Calculations on the reaction AlH(CH$_3$)$_2$* → AlH(CH$_3$)* + CH$_3$* on Al/Ir-terminated IrAl(110) precovered with 2.9 PF$_3$ per nm² (1.02 nm² of surface per periodic cell) with r²SCAN+rVV10//rev-vdW-DF2 (remark: the same calculation in rev-vdW-DF2 missed its lab check on clean surfaces' barriers; a bond is so stretched that an adsorbate may be little more than its pieces; the layer rearranges into a higher form than its reference, and a lower one may exist) yield an activation energy from the adsorbed reactant of 0.34 eV and an E$_a$ of the reverse step, with the products adsorbed apart as the reference of 0.77 eV. With HSE, we obtain for a pair made of a scandium dopant on a silicon site and a fluorine interstitial in 4H-CSi (lowest-energy structure taken separately for each charge) (remark: not checked against measurements) a formation energy change ΔE$_{form}$ of the defect in charge state 0 for a -1.5% hydrostatic change in cell volume of 430 meV, a formation energy change ΔE$_{form}$ of the defect in charge state 0 for a +1.5% hydrostatic change in cell volume of -421 meV, a ΔE$_{form}$ (-2% biaxial strain, (001) plane, q = 0) of 854 meV, a ΔE$_{form}$ (+2% biaxial strain, (001) plane, q = 0) of -834 meV, a strain-induced shift in formation energy for the lowest-energy defect orientation, uniaxial stress along [100], -1% strain, q = 0 of 160 meV and a strain-induced shift in formation energy for the lowest-energy defect orientation, uniaxial stress along [100], +1% strain, q = 0 of -173 meV. With PBEsol ΔSCF on r²SCAN+rVV10 geometries, we obtain for a C atom (in C2H5; bonded to 2 H and C, and to Zr of the surface; C-C 1.53 Å, C-surface Zr 2.39 Å) of the adsorbed product of the step ZnEt* → Zn* + Et* (earlier: ZnEt2 dissociates at its bond to Et) on clean (-111)-oriented monoclinic ZrO$_2$ surface (areal coverage of 0.75 per square nanometer) (remark: its lab check passed, but had no case like this; the product may have lower forms) a C 1s binding energy (referenced to the vacuum level of the adsorbate-free surface, calibrated to one measured line) of 288.25 eV. Calculations on the gas-phase dissociative ionization e⁻ + Y(NH2)(NEtMe)2 → Y(NH2)(NEtMe) + NEtMe⁺ (rearranged) + 2 e⁻ with ωB97M-V//ωB97X-D3(BJ) (remark: not checked against measurements) yield a thermochemical threshold at 0 K of 8.79 eV. Calculations on a Zn atom (bonded to 4 O; 3.92 Å from the defect) at an O vacancy holding two H (charge +2; as one H on metal and a hydroxyl; the missing O was bonded to 2 In and 1 Zn; nearest metals Zn at 1.9 Å, In at 2.0 Å, In at 2.0 Å, In at 3.2 Å and Zn at 3.9 Å) in amorphous In-Zn oxide (In:Zn = 1:2) with LAK on r²SCAN geometries (remark: such values missed their lab check; a learned potential made the glass) yield a ⁶⁷Zn NQCC (C_Q) of 22.7 MHz. With harmonic transition-state theory on optB88-vdW//rev-vdW-DF2, we obtain for N$_2$O* decomposition to N$_2$* and O* on the (111) face of rhodium carrying 1.9 acetylacetonate groups per square nanometer (1.57 nm² cell, acac: acetylacetonate) (remark: the same calculation in rev-vdW-DF2 missed its lab check on clean surfaces' barriers) a log10(k$_f$/s⁻¹) at 200 °C of 12.6, a log10(k$_f$/s⁻¹) at 300 °C of 12.7, a log10(k$_f$/s⁻¹) at 400 °C of 12.8, a log10 of the reverse rate constant in s⁻¹ at 300 °C, per site at unit coverages of -9.9 and a decadic logarithm of the reactive sticking coefficient at 300 °C in the absence of blocking by the layer of 0.0. Calculations on the reaction Ti(C6H6)2(g) + 4 SiH3Cl(g) → TiSi2(s) + C6H6(g) + 2 SiCl2(g) + 3 C2H2(g) + 6 H2(g) with rev-vdW-DF2 (remark: this method missed its lab check, putting depositions too far uphill) yield a ZPE-uncorrected reaction energy (electronic energies only) of 7.81 eV, a ΔG$_{rxn}$ (200 °C, each gas at 1 bar) of 2.72 eV, a ΔG$_{rxn}$ (300 °C, each gas at 1 bar) of 1.77 eV and a ΔG$_{rxn}$ (400 °C, each gas at 1 bar) of 0.81 eV. With RPBE//r²SCAN+rVV10, we obtain for the ligand transfer F* + SiF3Cl → Cl* + SiF4, which hands Cl to a top Ga atom (originally bonded to 3 F and 2 O) on fluorinated β-Ga2O3(010), with 11.6 F per nm² (1.37 nm² cell) (remark: not checked against measurements; the ligand ends on another atom; the surface is metastable, as it has a lower form) a reaction energy from the separated reactants to the separated products of -0.68 eV.